According to transition-state theory on ωB97M-V//r2SCAN+rVV10, the reaction O-H* + GeCl4 → O-GeCl3* + HCl on amorphous Si2N2O with 1.7 NH2, 3.4 OH and 3.4 NH per nm² (1.18 nm² cell, gas at 10 Pa) (remark: r2SCAN+rVV10 missed its lab check on sticking probabilities; includes a surface proton's move; its edge-sharing tetrahedra may be unusually reactive; one patch of a glass that a learned potential made; the adsorbed by-product has given its proton to another atom; the slab has a lower form; with estimated vibrations) has a common logarithm of the net per-site reaction rate in s⁻¹ at 150 °C, competition from other reactions ignored of -3.2, a common logarithm of the net per-site reaction rate in s⁻¹ at 250 °C, competition from other reactions ignored of -2.8, a common logarithm of the net per-site reaction rate in s⁻¹ at 350 °C, competition from other reactions ignored of -2.5 and a common logarithm of the net per-site reaction rate in s⁻¹ at 450 °C, competition from other reactions ignored of -2.3.

At the transition-state theory on optB88-vdW//r2SCAN+rVV10 level, the reaction N-H* + Ru(EtCp)(dmpd) → N-Ru(dmpd)* + EtCpH (Ru(EtCp)(dmpd) = (2,4-dimethylpentadienyl)(ethylcyclopentadienyl)ruthenium) at a full inhibitor layer of acetylacetone (enol) (bound by Hacac + NH2* → C5H7O2* + NH3; 3.4 per nm²) on amorphous Si3N4 with surface densities of 4.3 NH2 and 4.3 NH per nm² (1.16 nm² periodic slab, gas held at 10 Pa) (remark: not checked against measurements; from a constrained structure, not a true saddle; its edge-sharing tetrahedra may be unusually reactive; one patch of a glass that a learned potential made; the final products' energy is unknown; the slab has a lower form; with estimated vibrations) shows a common logarithm of the net per-site reaction rate in s⁻¹ at 150 °C, competition from other reactions ignored of -102.6, a common logarithm of the net per-site reaction rate in s⁻¹ at 250 °C, competition from other reactions ignored of -83.5 and a common logarithm of the net per-site reaction rate in s⁻¹ at 350 °C, competition from other reactions ignored of -70.5.

At the transition-state theory on r2SCAN+rVV10 level, the reaction CHO2* → H* + CO2 at a full inhibitor layer of HCOOH (bound by HCOOH → CHO2* + ½ H2; 5.6 per nm²) on pristine TiN(100) (in-plane cell area 1.78 nm²) (remark: this method missed its lab check on layers' densities and losses; a higher saddle may lie on the way) shows a common logarithm of the net per-site reaction rate in s⁻¹ at 150 °C, competition from other reactions ignored of -15.4, a common logarithm of the net per-site reaction rate in s⁻¹ at 250 °C, competition from other reactions ignored of -9.2, a common logarithm of the net per-site reaction rate in s⁻¹ at 350 °C, competition from other reactions ignored of -5.0 and a common logarithm of the net per-site reaction rate in s⁻¹ at 450 °C, competition from other reactions ignored of -2.0.

At the transition-state theory on rev-vdW-DF2//r2SCAN+rVV10 level, the reaction [C5H14NSi]* + Hf(OtBu)4 → OtBu* + [C5H14NSi]Hf(OtBu)3* (Hf(OtBu)4 = tetrakis(tert-butoxo)hafnium) at a full inhibitor layer of (dimethylamino)trimethylsilane (bound by SiMe3(NMe2) → SiC5H14N* + ½ H2; 1.9 per nm²), less one molecule per cell, on clean Ru(0001) (1.57 nm² periodic slab, gas held at 10 Pa) (remark: not checked against measurements; from a constrained structure, not a true saddle; the final products' energy is unknown; with estimated vibrations) shows a common logarithm of the net per-site reaction rate in s⁻¹ at 150 °C, competition from other reactions ignored of -27.5, a common logarithm of the net per-site reaction rate in s⁻¹ at 250 °C, competition from other reactions ignored of -23.3 and a common logarithm of the net per-site reaction rate in s⁻¹ at 350 °C, competition from other reactions ignored of -20.4.

At the transition-state theory on r2SCAN+rVV10 level, the reaction [C12H28NSi]* + Hf(NMe2)4 → NMe2* + [C12H28NSi]Hf(NMe2)3* (Hf(NMe2)4 = tetrakis(dimethylamido)hafnium) at a full inhibitor layer of (dimethylamino)dimethyl(octyl)silane (bound by SiMe2(nOct)(NMe2) → SiC12H28N* + ½ H2; 1.3 per nm²) on clean Cu(111) (1.48 nm² periodic slab, gas held at 10 Pa) (remark: not checked against measurements; an unconfirmed saddle; the product can fall back, so it assumes a further step that takes 1 s; with estimated vibrations) shows a common logarithm of the net per-site reaction rate in s⁻¹ at 150 °C, competition from other reactions ignored of -24.1, a common logarithm of the net per-site reaction rate in s⁻¹ at 250 °C, competition from other reactions ignored of -23.0 and a common logarithm of the net per-site reaction rate in s⁻¹ at 350 °C, competition from other reactions ignored of -22.3.

At the transition-state theory on r2SCAN+rVV10 level, the reaction nPrCOOH → C4H7O2* + H* (by C-H scission; nPrCOOH = butanoic acid) on bare W(110) (1.13 nm² cell, gas at 10 Pa) (remark: this method missed its lab check on sticking probabilities; assumes that the H is carried off; the adsorbed molecule has a nearly broken bond) shows a common logarithm of the net per-site reaction rate in s⁻¹ at 150 °C, competition from other reactions ignored of 4.4, a common logarithm of the net per-site reaction rate in s⁻¹ at 250 °C, competition from other reactions ignored of 4.4, a common logarithm of the net per-site reaction rate in s⁻¹ at 350 °C, competition from other reactions ignored of 4.4 and a common logarithm of the net per-site reaction rate in s⁻¹ at 450 °C, competition from other reactions ignored of 4.3.

According to transition-state theory on optB88-vdW//r2SCAN+rVV10, the reaction PCl3 → PCl2* + Cl* on amorphous Al2O3 with 7.2 OH per nm² (1.11 nm² cell, gas at 10 Pa) (remark: r2SCAN+rVV10 missed its lab check on sticking probabilities; a lower path may exist; includes a surface proton's move; one patch of a glass that a learned potential made; other bonds change too; the product can fall back, so it assumes a further step that takes 1 s; the slab has a lower form; with estimated vibrations) has a common logarithm of the net per-site reaction rate in s⁻¹ at 150 °C, competition from other reactions ignored of -3.9, a common logarithm of the net per-site reaction rate in s⁻¹ at 250 °C, competition from other reactions ignored of -3.6, a common logarithm of the net per-site reaction rate in s⁻¹ at 350 °C, competition from other reactions ignored of -4.8 and a common logarithm of the net per-site reaction rate in s⁻¹ at 450 °C, competition from other reactions ignored of -5.9.

According to transition-state theory on rev-vdW-DF2//r2SCAN+rVV10, the reaction O-H* + SnCl4 → O-SnCl3* + HCl on amorphous HfO2 with 6.7 OH per nm² (1.19 nm² cell, gas at 10 Pa) (remark: this method missed its lab check on sticking probabilities; a lower path may exist; one patch of a glass that a learned potential made; the saddle may be that of another motion) has a common logarithm of the net per-site reaction rate in s⁻¹ at 150 °C, competition from other reactions ignored of -1.5, a common logarithm of the net per-site reaction rate in s⁻¹ at 250 °C, competition from other reactions ignored of 1.4, a common logarithm of the net per-site reaction rate in s⁻¹ at 350 °C, competition from other reactions ignored of 2.6 and a common logarithm of the net per-site reaction rate in s⁻¹ at 450 °C, competition from other reactions ignored of 2.4.

According to transition-state theory on optB88-vdW//r2SCAN+rVV10, the reaction Mo(cht)(CO)3 → Mo(cht)(CO)2* + CO (Mo(cht)(CO)3 = tricarbonyl(cycloheptatriene)molybdenum) at a full inhibitor layer of (dimethylamino)trimethylsilane (bound by SiMe3(NMe2) + H* → SiC3H9* + C2H7N; 2.8 per nm²), less one molecule per cell, on amorphous SiO2 with 4.1 OH per nm² (1.45 nm² cell, gas at 10 Pa) (remark: not checked against measurements; from a constrained structure, not a true saddle; one patch of a glass that a learned potential made; the slab has a lower form; with estimated vibrations) has a common logarithm of the net per-site reaction rate in s⁻¹ at 150 °C, competition from other reactions ignored of -14.2, a common logarithm of the net per-site reaction rate in s⁻¹ at 250 °C, competition from other reactions ignored of -11.7 and a common logarithm of the net per-site reaction rate in s⁻¹ at 350 °C, competition from other reactions ignored of -10.0.

According to transition-state theory on optB88-vdW//r2SCAN+rVV10, the reaction C5H14NSi* + H2 → SiMe3(NMe2) + H* at a full inhibitor layer of (dimethylamino)trimethylsilane (bound by SiMe3(NMe2) → SiC5H14N* + ½ H2; 2.0 per nm²) on clean Mo(110) (1.54 nm² periodic slab, gas held at 10 Pa) (remark: r2SCAN+rVV10 missed its lab check on layers' densities and losses; the loss may only thin the layer) has a common logarithm of the net per-site reaction rate in s⁻¹ at 150 °C, competition from other reactions ignored of -0.5, a common logarithm of the net per-site reaction rate in s⁻¹ at 250 °C, competition from other reactions ignored of 1.2, a common logarithm of the net per-site reaction rate in s⁻¹ at 350 °C, competition from other reactions ignored of 1.4 and a common logarithm of the net per-site reaction rate in s⁻¹ at 450 °C, competition from other reactions ignored of 1.6.